{"formula": "TiNbO₄(100) surface", "sg": "Pmma, #51", "case": "7.8 Å slab", "xc": "HSE06", "ionization potential [eV]": 4.4}
{"formula": "La₆Rh₂CoAu", "sg": "R3, #146", "xc": "HSE06", "density of states within about 0.4 eV of the Fermi level [states/eV per atom]": 0.660}
{"formula": "full-Heusler Co₂FeSi", "case": "zirconium substituting for cobalt (Zr_Co), 1/16 substitution", "xc": "r2SCAN", "lattice constant a [Å]": 5.659, "mean distance from the doped site to its 8 nearest neighbours [Å]": 2.570, "change in volume per atom [%]": 3.206}
{"formula": "ScTiCo₂(110) surface", "sg": "P4/mmm, #123", "case": "6.3 Å slab", "xc": "PBEsol", "density of states within about 0.2 eV of the Fermi level [states/eV per atom]": 0.821, "largest spin moment on one atom [μB]": 0.000}
{"formula": "Hf₂ZnIn", "sg": "P4/mmm, #123", "xc": "MS-PBEl", "remark": "doubtful: it includes the strain energy of another functional's geometry", "energy of formation [eV per atom]": -0.2}
{"formula": "SrCu₂Sn", "sg": "R3̄m, #166", "xc": "r2SCAN", "volume [Å³ per atom]": 23}
{"formula": "Sc₂ZrPd₃(110) surface", "sg": "P4/mmm, #123", "case": "9.1 Å slab", "xc": "PBEsol", "work function [eV]": 3.7}
{"formula": "Ta₃V₂Mo₃(010) surface", "sg": "Immm, #71", "case": "6.7 Å slab", "xc": "r2SCAN", "work function [eV]": 4.8}
{"formula": "LaNi₆Ge₄", "sg": "P6̄m2, #187", "case": "arsenic substituting for germanium (As_Ge) (9-fold site), 1/12 substitution", "xc": "optB88-vdW", "remark": "doubtful: it includes the strain energy of another functional's geometry", "substitution energy [eV]": 0.0}
{"formula": "Ir₂RhAl₈", "case": "(001)-oriented film, ≈11-Å-thick layer, indices in the ordered crystal's lattice basis", "xc": "r2SCAN", "density of states within about 0.2 eV of the Fermi level [states/eV per atom]": 0.304}
{"formula": "BaAg₂GeS₄", "sg": "I222, #23", "case": "neutral silver antisite on the barium site (Ag_Ba), 32-atom supercell, elemental reference states", "xc": "r2SCAN", "defect formation energy [eV]": 5.8}
{"formula": "ilmenite-type MgSiO₃", "case": "antimony substituting for silicon (Sb_Si), 1/8 substitution", "xc": "r2SCAN", "lattice constant a [Å]": 4.829, "lattice constant c [Å]": 13.59, "mean distance from the doped site to its 6 nearest neighbours [Å]": 2.074, "change in volume per atom [%]": 4.402}
{"formula": "Nb₂V₃Mo₂(0001) surface", "sg": "R3̄m, #166", "case": "6.2 Å slab", "xc": "PBEsol", "net moment [μB per atom]": 0.5}
{"formula": "PbCuF₄(100) surface", "sg": "C2/m, #12", "case": "11.7 Å slab", "xc": "optPBE-vdW", "remark": "doubtful: it includes the strain energy of another functional's geometry", "surface energy [J/m²]": 0.4}
{"formula": "ordered MoS₀.₅Te₁.₅", "sg": "P6̄m2, #187", "case": "neutral molybdenum-site vacancy (V_Mo) (site 2 of 3), 36-atom supercell, elemental reference states", "xc": "rVV10", "defect formation energy [eV]": 2.8}
{"formula": "Co₂Ag₂Cu", "sg": "R3m, #160", "case": "neutral cobalt antisite on the silver site (Co_Ag) (next to 6 Ag, 3 Co and 3 Cu), 35-atom supercell, elemental reference states", "xc": "r2SCAN", "defect formation energy [eV]": 0.2}